Measurements on CaCO3 (calcite, R-3c) find a bulk modulus of 69 GPa (298 K). When CaCO3 (P-1) is calculated with r²SCAN, the slope of Eg versus pressure is -3.8 meV/GPa, the computed volume deformation potential of the band gap aV is 0.21 eV, the computed change in the smallest direct energy gap per unit volumetric strain is 0.07 eV and the B is 55.3 GPa.

When FeO6RuSn (P42nm, No. 102) is calculated with r2SCAN+U, the Ru 4d orbital occupancy per atom is 5.5, the occupied Ru 4d band center relative to the Fermi level is -4.45 eV, the O 2p orbital occupancy per atom is 5.0 and the occupied O 2p band center relative to the Fermi level is -3.41 eV.

When CoMgPtSc (F-43m, No. 216) is calculated with r²SCAN, the maximum integrated spin magnetization within an atomic sphere is 1.48 μB.

We ran r²SCAN on pyrite-type PdSe2 and found that its Im ε_inter at ħω = 3 eV is 9.0 and its Im ε_inter at ħω = 5 eV is 5.4.